Simulation summary

crystal; space group; system; functional; result
Cl2 H1 Rb3; P-3m1, #164; (10-10) surface, thickness t = 11.7 Å; HSE06; electron affinity 0.86 eV
mercuric selenide (HgSe); Pnma, #62; freestanding sheet, 1L; rVV10; electron effective mass 0.32 m₀